crystal, space group, system, theory, remark, result, experimental value
pair of neutral O and K atoms in vacuum, -, "different orbitals for different spins, lowest state found", scalar-relativistic r²SCAN, -, number of excess majority-spin electrons at a distance of 1.4 Å 1; number of excess majority-spin electrons at a distance of 1.5 Å 1; number of excess majority-spin electrons at a distance of 1.6 Å 1; number of excess majority-spin electrons at a distance of 1.8 Å 1, -
gaseous AlBr3(thf), -, thf: tetrahydrofuran, PBE0-D3(BJ), -, "total dipole moment 7.37 D; HOMO level -7.73 eV; theoretical frontier orbital energy gap 7.08 eV; zero-point vibrational correction 324.3 kJ mol⁻¹; molar entropy under standard conditions of pressure, 298 K 476 J/(mol K); harmonic wavenumber of the most intense infrared absorption 452 1/cm", -
"high-Σ asymmetric grain boundary in fcc Cu (Σ75, 52.2°, planes (3 4̄ 0)/(2 1̄1 10)) with interstitial H", -, "position 107 in the MLIP stability order of 151 sites (most stable = 1), coverage of 1.04 solute atoms per nm²", r2SCAN, may depend on the cell's size, nearest-neighbor H-Cu distance (shortest) 1.66 Å; hydrogen solute charge by Bader partitioning -0.28 e; V_Vor of solute H 7.0 Å³, -
"AlMe2F adsorbed on hydroxylated α-Al2O3(0001), with 15.3 bridging OH per nm²", -, "coverage 0.73 per nm², intact", HSE06-D3//r²SCAN+rVV10, "not checked against measurements; counts from the monomer, though the vapour can be largely dimers", "electronic adsorption energy ΔE_ads, exothermic negative -2.09 eV", -
bare W(110), -, "(cyclopentadienyl)tris(dimethylamido)hafnium adsorbed on a full inhibitor layer of butanethiol (bound by BuSH → C4H9* + S* + ½ H2; 2.7 per nm²), 1.48 nm² cell", r²SCAN+rVV10, -, "shortest H(molecule)–H(inhibitor) distance 2.02 Å; Δz of the precursor's Hf from the undisturbed layer's top heavy atom, positive above it 2.2 Å; Bader charge of the adsorbate 0.01 e", -
an O vacancy holding one H in amorphous In-Ga-Zn oxide (In:Ga:Zn = 3:1:1), -, mean over sites, r2SCAN, "a learned potential made the glass; not checked against measurements; the RPA puts such levels lower in energy; leaves out sites that trap nothing, so probably too deep for the whole film; some of its traps are shallow in r2SCAN, and may ionise in a larger cell", "transition level (1+/1-) below Ec -1.20 eV; +1/-1 defect level depth below the conduction band edge (positive = below EC), after any hop to a lower-energy site in each charge state -1.31 eV", -
Cl⁻ + MoClBr⁺ ion-pair channel of gas-phase MoCl₂Br under electron impact, -, -, CCSD(T)//ωB97X-D3(BJ), not checked against measurements, thermochemical reaction threshold ΔE(0 K) 8.91 eV, -
Si–Si bond oxidation by H₂O₂ in water (SiH₂(OH)-Si(SiH₃)₂GeH₃ cluster model of SiGe), -, "with 3 extra water molecules treated explicitly, 1 mol L⁻¹ etchant, oxidation via a multistep mechanism", r²SCAN-D4/SMD//B3LYP-D4, this method missed its lab check, "G_rel of the reactant complex (RC) at 25 °C, with the infinitely separated reactants set to zero 16.0 kJ mol⁻¹; ΔG(INT1, adduct) at 25 °C relative to separated reactants 61.1 kJ mol⁻¹; ΔG of the second intermediate vs. separated reactants (adduct, 25 °C) 46.0 kJ mol⁻¹; Gibbs energy of the third transition state relative to the separated reactants (Si-O forms, Si-Si breaks, O-O breaks and H transfer, 25 °C) 38.5 kJ/mol; ΔG(separated reactants → product complex) at 25 °C -471.7 kJ mol⁻¹", -
the gas-phase dissociative ionization e⁻ + MnH(CO) → MnH⁺ + CO + 2 e⁻, -, -, B2GP-PLYP-D3(BJ)//ωB97X-D3(BJ), not checked against measurements; spin-contaminated, thermochemical reaction threshold ΔE(0 K) 7.43 eV, -
atomic N adsorbed on bare Ni(111), -, coverage 1.20 per nm², rev-vdW-DF2, the same calculation in r2SCAN+rVV10 missed its lab check, "electronic adsorption energy ΔE_ads, exothermic negative -5.42 eV; adsorption energy with respect to 1/2 N₂(g) -0.27 eV", -
pair of neutral He and Se atoms in vacuum, -, "different orbitals for different spins, lowest state found", scalar-relativistic r²SCAN, -, ⟨S²⟩ value at R = 2.2 Å 2.01; ⟨S²⟩ value at R = 2.4 Å 2.01; ⟨S²⟩ value at R = 2.6 Å 2.01; ⟨S²⟩ value at R = 2.8 Å 2.01, -
reactant complex for gas-phase oxidative addition of NH₃ to CuCl to give CuH(NH₂)Cl, -, in the singlet electronic state, PBE0-D3(BJ)//ωB97X-D3(BJ), not checked against measurements, "enthalpy minus the summed enthalpies of the isolated reactants, all at 298 K -165.0 kJ mol⁻¹", -
zinc-blende AlP, "F4̄3m, no. 216", "arsenic atom occupying a phosphorus lattice site (As_P), charge state q = 0", HSE06 (partly with r²SCAN force constants) + T-matrix and Boltzmann transport, the same calculation in r2SCAN missed its lab check, concentration of defects at which the phonon thermal conductivity at 300 K falls by 10% 1.1e+19 cm^-3; concentration of defects at which the phonon thermal conductivity at 300 K falls by 50% 1.7e+20 cm^-3, -
I atom loss from gaseous CH₂I to form CH₂, -, -, r²SCAN-D4//ωB97X-D3(BJ), not checked against measurements, 0 K bond dissociation energy 2.77 eV, -
Ni₂Si(101) slab, "Pnma, no. 62", "outer planes as cut: Si/Ni/Ni/Ni at depths of 0.0/0.2/0.3/0.7 Å, axes: 5.0 × 3.7 × 7.0 Å", optB88-vdW//rev-vdW-DF2, not checked against measurements, workfunction 4.94 eV, Ni2Si (Pnma): work function = 4.9 eV
gaseous CaMe⁺, -, "singlet, cation of: methylcalcium", ωB97X-D3(BJ), -, Hirshfeld charge of the calcium atom 1.28 e; Hirshfeld charge on the CH₃ ligand -0.28 e, -
sulfur at the sigma-3 (110) CSL twist boundary of body-centred cubic Mo, -, Γ = 1/0.84 atoms/nm², PBEsol, the same calculation in r2SCAN missed its lab check, energy change on moving the solute from a substitutional site in bulk Mo to the most stable segregation site -0.53 eV, -
6-atom Al nanocluster on adsorbate-free beta-Si₃N₄(0001), -, "lowest-lying isomer found, unreacted with the support", HSE06+D3(BJ)//r²SCAN+rVV10, "the same calculation in r2SCAN+rVV10 missed its lab check; the program warned about an electronic state; the surface is metastable, as it has a lower form; the flat form isn't level", energy gain per atom on clustering of isolated adatoms (positive if clustering is favourable) -0.50 eV, -
wurtzite ZnO, P63mc, "Mg on Zn's site next to interstitial H, charge +1, Cs symmetry, local vibrational mode: the 6th highest of 7 found about its light atoms, in a phonon gap", r2SCAN, "its lab check passed, but had no case like this", mode frequency (harmonic) 313 1/cm; harmonic frequency with ²⁶Mg replacing ²⁴Mg at the defect's Mg site 309 1/cm, -
a free-standing (110) film of 3 cation layers cut from rutile (P42/mnm) GeO2, -, bare, one-shot HSE06 on r²SCAN+rVV10 orbitals and geometries, this method missed its lab check; the k-mesh can miss a band edge, depth of the bulk valence band maximum below the average of the two surface vacuum levels 9.39 eV, -
"dehydrated amorphous SiO₂ with strained, exposed Si sites and 1.4 free OH/nm²", -, "surface O atom (bonded to Si, and to Zr of the adsorbate; 0.6 Å below the adsorbate-free surface's top heavy atom) beside reacted Zr(NEtMe)4 (split into C9H24N3Zr (on O and Si) and C3H8N (on Si)), adsorption density 0.69 nm⁻²", PBEsol ΔSCF on r²SCAN+rVV10 geometries, "its lab check passed, but had no case like this; one small patch, and a learned potential made the glass; the surface is metastable, as it has a lower form; other products may be lower", O 1s core-electron binding energy (CEBE) from the adsorbate-free substrate's vacuum level on a scale anchored to one measured line 535.96 eV; O 1s chemical shift referenced to the substrate's own O 1s line -2.21 eV, -
amorphous In-Ga-Zn-O (In:Ga:Zn = 1:1:2), -, "H atom (neighbours Ga at 1.66 Å (which has 3 O), Zn at 1.70 Å (3 O); nearest O at 2.67 and 2.81 Å) at an O vacancy holding one H (charge 0; as H on metal; the missing O was bonded to 1 Ga and 2 Zn; nearest metals Ga at 1.8 Å, Zn at 2.1 Å, Zn at 2.7 Å, Zn at 2.8 Å and Zn at 3.7 Å)", HSE06 on r²SCAN geometries, not checked against measurements; a learned potential made the glass; it may ionize in a larger cell; this form is never the stable one in HSE06, isotropic hyperfine coupling a_iso(¹H) 12.8 MHz; principal ¹H hyperfine coupling constant of least magnitude 11.1 MHz; principal value of A(¹H) with the second-largest magnitude 11.3 MHz; principal value of A(¹H) with the largest magnitude 16.2 MHz, -
MgO, -, "vacancy–vacancy defect pair (V_Mg–V_Mg), global-minimum configuration found for each charge state", HSE06, the pair may not be bound; the supercell may bias an open shell's anisotropy; not checked against measurements, "Fermi level above EV at which the stable charge state changes between -2 and -3, for a hydrostatic volume change of -1.5% 2.084 eV; Fermi level above EV at which the stable charge state changes between -2 and -3, for a hydrostatic volume change of +1.5% 1.969 eV; charge transition level ε(-2/-3) relative to the VBM at -2% biaxial strain in the (001) plane, most favorable defect orientation 2.045 eV; charge transition level ε(-2/-3) relative to the VBM at +2% biaxial strain in the (001) plane, most favorable defect orientation 1.889 eV; Fermi level above EV at which the stable charge state changes between -2 and -3, for the lowest-energy defect orientation at -1% strain under uniaxial stress along [110] 2.041 eV; Fermi level above EV at which the stable charge state changes between -2 and -3, for the lowest-energy defect orientation at +1% strain under uniaxial stress along [110] 1.976 eV", -
"(3-aminopropyl)triethoxysilane adsorbed on Ru(0001), with a quarter layer of O in hcp hollows (2×2)", -, "adsorbed without dissociation, 0.57/nm²", r²SCAN+rVV10, not checked against measurements, "electronic adsorption energy ΔE_ads, exothermic negative -2.89 eV", -